the Ga6P3Sb2As(100) surface (C2) (film thickness 12.3 Å) was studied in HSE06@PBE, where its E_vac − E_VBM equals 5.23 eV. Within r²SCAN+rVV10, a sheet of CdHgBr4 (C2/m) (2 layers) is found to have an E_vac − E_VBM of 7.33 eV.